First-principles data

PBE+U run on chromium oxide bromide, freestanding sheet, biaxial in-plane strain ε = +1.5% finished: hole mass (harmonic mean over directions) = 0.888 m_e, largest spin moment on one atom = 3.031 μB, energy relative to the unstrained cell = 4.830 meV/atom, mean in-plane stress, positive in tension = 2.326 N/m
rev-vdW-DF2 run on CuPb3O4 [Fmm2, #42], in the CuSn3O4 lattice finished: hole mass (harmonic mean over directions) = 2.262 m_e, largest spin moment on one atom = 0.385 μB
DFT-PBEsol run on Mg2AsI [P3m1, #156] (remark: doubtful) finished: hole mass (harmonic mean over directions) = 0.294 m_e
GFN1-xTB (tight binding) run on HfTi3O8 [P2/m], -0.5% biaxial strain in the (100) plane finished: hole mass (harmonic mean over directions) = 0.904 m_e, energy relative to the unstrained cell = 0.354 meV/atom, mean in-plane stress, positive in tension = -1.116 GPa
SCAN run on BiFe2AlO6 [R3, #146], -2.4% biaxial strain in (0001), no Poisson relaxation finished: hole mass (harmonic mean over directions) = 1.424 m_e, largest spin moment on one atom = 3.960 μB
DFT-PBE run on La2AlGaO6 [R-3, #148], at 15 GPa (remark: doubtful) finished: hole mass (harmonic mean over directions) = 1.237 m_e
DFT-PBEsol run on sodium metaniobate [R3m, #160], shear strain of +4.5% between the [1-100] and [11-20] directions (remark: doubtful) finished: hole mass (harmonic mean over directions) = 1.591 m_e
rSCAN run on ScBN2 [R3m] (remark: doubtful) finished: hole mass (harmonic mean over directions) = 0.733 m_e
GFN1-xTB (tight binding) run on willemite-II trisilicon tetranitride [I-43d, #220], -4.5% equibiaxial strain in (110) (remark: doubtful) finished: hole mass (harmonic mean over directions) = 2.167 m_e
vdW-DF-cx run on Y2GeSiO7 [Cm, #8], uniaxial strain ε = +1.5% along [001] (remark: doubtful) finished: hole mass (harmonic mean over directions) = 3.572 m_e
GLLB-SC run on Ge2N2O [Imm2], +1.5% uniaxial strain along [010] finished: hole mass (harmonic mean over directions) = 1.520 m_e
DFT-PBE run on Ba2LaNbO6 [C2/m, #12], -3.6% biaxial strain in (001), no Poisson relaxation finished: hole mass (harmonic mean over directions) = 2.574 m_e, energy relative to the unstrained cell = 37.24 meV/atom, mean in-plane stress, positive in tension = -10.81 GPa
DFT (r2SCAN) run on CsTlHBr [P4mm] finished: hole mass (harmonic mean over directions) = 0.775 m_e
rSCAN run on In2Ga2P3As [R3m, #160], uniaxial strain ε = +1.5% along [0001] finished: hole mass (harmonic mean over directions) = 0.165 m_e
DFT (LDA) run on InGa7P8 [P3m1, #156], +1% equibiaxial strain in (0001) finished: hole mass (harmonic mean over directions) = 0.331 m_e, energy relative to the unstrained cell = 2.308 meV/atom, mean in-plane stress, positive in tension = 1.915 GPa
DFT (r2SCAN) run on SnGeO2 [Cmc21, #36] finished: hole mass (harmonic mean over directions) = 0.954 m_e